* hexagonal LiNaCO$_3$ in P$\bar{6}$2m: r²SCAN density 2.26 g/cm³, energy above competing phases 13 meV/atom, cohesive energy 5.07 eV/atom
* tetragonal Al$_5$Ti$_3$ in P4/mmm: r²SCAN density 3.59 g/cm³, cohesive energy 4.32 eV/atom, states at Fermi level 0.579 per eV per atom
* monoclinic Bi$_2$Ba$_3$Se$_6$ in C2/m: r²SCAN density 5.87 g/cm³, energy above competing phases 46 meV/atom, cohesive energy 3.82 eV/atom
* cubic Co$_{16}$Hf$_6$Ge$_7$ in Fm$\bar{3}$m: r²SCAN density 11.02 g/cm³, energy above competing phases 23 meV/atom, cohesive energy 5.25 eV/atom, states at Fermi level 0.38 per eV per atom
* post-perovskite PtCaO$_3$: r²SCAN density 8.24 g/cm³, energy above competing phases -15 meV/atom, cohesive energy 5.03 eV/atom
* rhombohedral GdLaO$_2$ in R$\bar{3}$m: r²SCAN density 8.55 g/cm³, energy above competing phases 32 meV/atom, cohesive energy 6.47 eV/atom, states at Fermi level 0.29 per eV per atom
* monoclinic CaGeP$_2$O$_8$ in C2/c: r²SCAN density 3.63 g/cm³, energy above competing phases -6 meV/atom, cohesive energy 5.46 eV/atom
* orthorhombic Th$_2$SrAs$_3$ in Immm: r²SCAN+rVV10 density 7.66 g/cm³, energy above competing phases 10 meV/atom, cohesive energy 5.57 eV/atom, states at Fermi level 0.36 per eV per atom
* cubic Bi$_6$Rh$_7$La$_4$ in Im$\bar{3}$m: r²SCAN density 10.94 g/cm³, energy above competing phases 16 meV/atom, cohesive energy 4.64 eV/atom, states at Fermi level 0.61 per eV per atom
* rhombohedral InSiSe$_3$ in R$\bar{3}$: r²SCAN+rVV10 density 5.05 g/cm³, energy above competing phases -53 meV/atom, cohesive energy 3.73 eV/atom
* tetragonal GaBP$_2$ in I$\bar{4}$2d: r²SCAN density 3.83 g/cm³, energy above competing phases 131 meV/atom, cohesive energy 4.32 eV/atom
* face-centered cubic Au, spin polarisation off: r²SCAN+rVV10 density 18.99 g/cm³, cohesive energy 3.81 eV/atom, states at Fermi level 0.268 per eV per atom; vs experimental value: Au (Fm-3m): cohesive energy 90 kcal/mol (298 K, heat of sublimation at 25 C); Au (native gold, Fm-3m): density 19.3 g/cm³
* monoclinic Fe$_3$CaSi$_4$O$_{12}$ in C2: r²SCAN+U density 3.80 g/cm³, energy above competing phases 7 meV/atom
* tetragonal PbLa$_4$Sb$_2$ in I$\bar{4}$2d: r²SCAN+rVV10 density 7.22 g/cm³, energy above competing phases 6 meV/atom, cohesive energy 4.82 eV/atom, states at Fermi level 1.07 per eV per atom
* rhombohedral Ba$_2$PI in R$\bar{3}$m: r²SCAN density 4.40 g/cm³, energy above competing phases -89 meV/atom, cohesive energy 3.89 eV/atom; vs experimental value: density 4.48 g/cm³ (anti-α-NaFeO2 type)
* monoclinic RuSc$_5$ in C2/m: r²SCAN+rVV10 density 4.10 g/cm³, energy above competing phases 35 meV/atom, cohesive energy 4.84 eV/atom, states at Fermi level 0.77 per eV per atom
* hexagonal AlTm$_2$C in P6$_3$/mmc: r²SCAN density 7.54 g/cm³, energy above competing phases 179 meV/atom, states at Fermi level 0.57 per eV per atom
* orthorhombic AuLaO$_3$ in Pbcm: r²SCAN density 8.43 g/cm³, energy above competing phases -58 meV/atom, cohesive energy 5.27 eV/atom
* trigonal NiS$_2$O$_6$F$_2$ in P$\bar{3}$: r²SCAN+U density 2.91 g/cm³, energy above competing phases -50 meV/atom
* Sn2As2Te5 in P-3m1: r²SCAN+rVV10 density 6.39 g/cm³, energy above competing phases 31 meV/atom, cohesive energy 2.92 eV/atom
* Ca3Sn2O7 in Cmc21: r²SCAN density 4.99 g/cm³, energy above competing phases 25 meV/atom, cohesive energy 5.31 eV/atom
* triclinic Li$_2$Mn$_2$P$_3$O$_{12}$ in P$\bar{1}$: r²SCAN+U density 3.13 g/cm³, energy above competing phases 22 meV/atom
* orthorhombic Er$_3$S$_4$ in Cmmm: r²SCAN density 6.49 g/cm³, energy above competing phases 9 meV/atom, states at Fermi level 0.21 per eV per atom
* LuNi5Sn in Pnma: r²SCAN+rVV10 density 10.30 g/cm³, energy above competing phases -8 meV/atom, cohesive energy 5.00 eV/atom, states at Fermi level 0.82 per eV per atom
* rhombohedral ZnSiBiSb in R3m: r²SCAN+rVV10 density 6.11 g/cm³, energy above competing phases 245 meV/atom, cohesive energy 2.74 eV/atom, states at Fermi level 0.29 per eV per atom
* In12Ga4Ir2O15 in Pnn2: r²SCAN density 7.54 g/cm³, energy above competing phases -13 meV/atom, cohesive energy 4.49 eV/atom
* trigonal IrBe$_{35}$O$_{36}$ in P3m1: r²SCAN density 3.54 g/cm³, energy above competing phases 95 meV/atom, cohesive energy 6.19 eV/atom
* orthorhombic NiMgEr in Cmcm: r²SCAN density 6.77 g/cm³, energy above competing phases -8 meV/atom, states at Fermi level 0.59 per eV per atom
* Zr2Ti2Co2Ga5 in P2/m: r²SCAN density 7.01 g/cm³, energy above competing phases 132 meV/atom, cohesive energy 4.50 eV/atom, states at Fermi level 0.42 per eV per atom
* orthorhombic B$_{32}$PN$_{31}$ in Imm2: HSE06+D3 density 2.34 g/cm³, energy above competing phases 104 meV/atom
* cubic Cu$_5$Mg in F$\bar{4}$3m: r²SCAN density 7.28 g/cm³, energy above competing phases 63 meV/atom, cohesive energy 3.53 eV/atom, states at Fermi level 0.34 per eV per atom
* MnP in Pnma: r²SCAN density 5.44 g/cm³, cohesive energy 3.86 eV/atom, states at Fermi level 0.33 per eV per atom; vs experimental value: density 5.71 g/cm³